We ran the study of a defect (r2SCAN, against HSE06's band edges) on H in an interstitial position (Hᵢ) in chalcopyrite BeSiP₂ and found that its defect formation energy E_f (EF at midgap, most favorable chemical potentials) is 1.87 eV.